Calculated properties

We ran r²SCAN+rVV10 on a neutral Zr vacancy (V$_{Zr}$) (20-fold site) in Co$_2$FeZr (C2/m, no. 12) (cell size N$_{atoms}$ = 36) and found that its density of states within about 0.4 eV of the Fermi level is 0.827 states/eV per atom, its spin polarisation near the Fermi level is -42.15 %, its net spin moment of the cell is 42.44 μB and its largest spin moment on one atom is 2.904 μB.
When Rb substituting for K (next to 7 K and 4 P) in K5AuP2 (P63/mmc) (1 in 30) is calculated with HSE06, the lattice constant a is 5.677 Å, the lattice constant c is 18.82 Å, the mean distance from the doped site to its 11 nearest neighbours is 3.699 Å and the change in volume per atom is 0.420 %.
We ran MS0 on the (10$\bar{1}$0) surface of InRhLa (P$\bar{6}$2m, no. 189) (6.5 Å thick) (remark: doubtful: it includes the strain energy of another functional's geometry) and found that its surface energy is 1.1 J/m².
When Pd$_4$BaB (Pnma, no. 62) is calculated with HSE06, the density of states within about 0.4 eV of the Fermi level is 0.230 states/eV per atom.
When the (110) surface of Pt$_4$Co (I4/m, no. 87) (12.9 Å thick) is calculated with PBEsol+DMFT, the largest lasting moment of a d shell in the paramagnet is 1.604 μB, the largest instantaneous moment of a d shell is 1.910 μB and the mass enhancement of the quasiparticles is 2.594.
When the (0001) surface of RhIr$_3$ (P6$_3$/mmc, no. 194) (4.4 Å thick) is calculated with WC (remark: doubtful: it includes the strain energy of another functional's geometry), the surface energy is 2.5 J/m².
When AlGaNiRu (Pmmm, no. 47) is calculated with AM05, the formation energy is -0.6 eV per atom.
We ran r²SCAN on Cl on the O site (Cl$_{O}$) (next to 1 Hf and 2 Sn) in SnHfO$_4$ (Pmmm, no. 47) (6.25% Cl-doped) and found that its lattice constant a is 3.251 Å, its lattice constant b is 6.803 Å, its lattice constant c is 7.107 Å, its mean distance from the doped site to its 3 nearest neighbours is 2.422 Å and its change in volume per atom is 6.072 %.
When BiSnAg (I4mm, no. 107) is calculated with PET-OMAD-S (machine-learned potential), the shear modulus (Hill average) is 9.16 GPa, the Young's modulus (Hill average) is 26.17 GPa, the elastic constant C11 is 82.19 GPa, the elastic constant C12 is 57.20 GPa, the elastic constant C13 is 50.70 GPa and the elastic constant C33 is 68.76 GPa.
When a neutral Mo vacancy (V$_{Mo}$) (8-fold site) in Mo$_3$Ta$_2$ (I4/mmm, no. 139) (Mo-rich environment, 25 atoms per supercell) is calculated with r²SCAN, the formation energy is 3.4 eV.
When the (010) surface of WLuO$_4$ (P2/c, no. 13) (16.4 Å thick) is calculated with PBEsol, the surface energy is 0.8 J/m².
We ran r²SCAN on the (010) surface of TiZrHf$_2$N$_4$ (C2/m, no. 12) (7.9 Å thick) and found that its mean distance to the nearest neighbour is 2.106 Å, its distance between the film's outermost nuclei is 6.585 Å and its shortest distance between two atoms is 1.992 Å.
We ran HSE06 on a (11-20) film of Y4PdCu2Zn (about 7 Å thick ({110} on the underlying cubic axes), with Ag for the outermost Cu) and found that its work function is 3.4 eV.
When Mo on the Sb site (Mo$_{Sb}$) in PtSbSe (P3m1, no. 156) (1 of 9 replaced) is calculated with PBEsol, the substitution energy is 1.2 eV.
When Au substituting for Cd (site 1 of 2) in BeCd3Te4 (I-42m) (1 in 15) is calculated with HSE06 (remark: doubtful), the net spin moment of the cell is 1 μB.
When the (110) surface of V3Mn2Co (P4/mmm) (8.1 Å film) is calculated with r²SCAN (remark: doubtful), the density of states within about 0.2 eV of the Fermi level is 0.861 states/eV per atom, the spin polarisation near the Fermi level is -21.09 % and the largest spin moment on one atom is 2.524 μB.
We ran MACE-MPA-0 (machine-learned potential) on Rh2NiGe (Fm-3m) and found that its lowest optical phonon at the zone centre (negative if imaginary) is 162.6 cm⁻¹.
We ran PBEsol on GaLiK$_2$P$_2$ (Ibam, no. 72) and found that its density is 2.648 g/cm³, its mean distance to the nearest neighbour is 2.726 Å, its lattice constant a is 6.068 Å, its lattice constant b is 14.64 Å, its lattice constant c is 6.121 Å and its mean distance from Ga to its 4 nearest neighbours is 2.436 Å.
Measurements on ZnGeN2 (Pna21) find a band gap of 3.2 eV. When orthorhombic ZnGeN$_2$ (Pna2$_1$, no. 33) is calculated with GW (G0W0@r²SCAN), the calculated widest gap near the Fermi level is 3.275 eV and the calculated gap between filled and empty levels is 3.275 eV.
When Cl on the F site (Cl$_{F}$) (2-fold site) in Tl$_2$AgNaF$_6$ (R3, no. 146) (1 of 18 replaced) is calculated with OFR2 (remark: doubtful: it includes the strain energy of another functional's geometry), the substitution energy is 1.2 eV.
We ran HSE06 on SnAl$_5$Ca$_2$Sr$_3$ (P$\bar{6}$m2, no. 187) (remark: doubtful: it includes the strain energy of another functional's geometry) and found that its formation energy is -0.4 eV per atom.
When Ti substituting for Hf in CuBiHfS4 (Imma) (1 in 4) is calculated with AM05 (remark: doubtful: it includes the strain energy of another functional's geometry), the substitution energy is 0.9 eV.
We ran r²SCAN on the (11$\bar{2}$0) surface of B$_5$P$_2$AsSb$_2$ (R3m, no. 160) (3.4 Å thick) and found that its ionization energy is 5.6 eV.
When NiIrSe$_4$ (C2/m, no. 12) is calculated with r²SCAN-L (remark: doubtful: it includes the strain energy of another functional's geometry), the formation energy is -0.3 eV per atom.